AlCuF6 (No. 148) by r²SCAN -> volume 10.6 Å³ per atom
OSiSr3 (No. 62), ε_biax = +2.4% in the (001) plane by PBEsol -> hole conductivity effective mass (directional harmonic mean) 0.220 m0, energy relative to the unstrained structure 7.790 meV/atom, average in-plane stress (tensile positive) 2.050 GPa
Ru4CuGa5 (P4/mmm) by HSE06 -> formation energy from the elements -0.41 eV/atom
ordered KTa0.5Nb0.5O3 (No. 8), +1% [001] uniaxial strain by PBEsol (remark: without LO-TO splitting) -> highest-frequency Γ mode without LO–TO splitting 824 cm^-1
Mg2O4Si (No. 164) by SOGGA -> formation energy from the elements -2.80 eV/atom [lab value: Mg2O4Si (Pnma): formation enthalpy = -2174 kJ/mol (298 K)]
Co3InY3 (No. 63) by MACE-MPA-0 (machine-learned potential) -> formation energy from the elements -0.27 eV/atom
NaTlMnH6 (F-43m) by PBEsol (remark: not the ground state) -> largest on-site spin moment 2.878 μ_B
TaTiRu2 (P4/mmm) by PET-OMat-S (machine-learned potential) (remark: without LO-TO splitting) -> highest-frequency Γ mode without LO–TO splitting 245 cm^-1
CoIrSi2W2 (No. 166) by r²SCAN -> formation energy from the elements 0.16 eV/atom
PbLaFeSnO6 (Pc) by r²SCAN (remark: not the ground state) -> formation energy from the elements -2.15 eV/atom
Cu2MnNi5 (No. 139), pressurized to 4 GPa by PBEsol -> relative volume variation -2.001 %
NO3Y4 (No. 221) by HSE06 -> volume 13.8 Å³ per atom